crystal & symmetry & system & theory & remark & result \\
\hline
α-cristobalite SiO$_2$ (101) with silanol number α$_{OH}$ = 4.9 nm⁻² (single silanols) & - & Y atom (in C12H14Y; bonded to 10 C, and to 2 O of the surface) of the adsorbed product of the step O-H* + Y(MeCp)3 → O-Y(MeCp)2* + MeCpH, coverage 0.61 per nm² & r2SCAN on r2SCAN+rVV10 geometries & the product may have lower forms & Bader effective charge of yttrium in the ground state 2.04 e; Y Bader charge (core-hole state, incl. hole charge) 2.16 e; number of electrons gained by the adsorbate on core-hole formation from Bader analysis, which overestimates the charge transfer 0.17 \\
W2C & P-31m & Y on W's site & DFT-r2SCAN & - & Bader charge on Y 1.55 e; magnetic moment on the Y atom 0 μB; relaxation volume ΔV$_{rel}$ 8.5 Å3; shortest Y-C interatomic distance 2.25 Å \\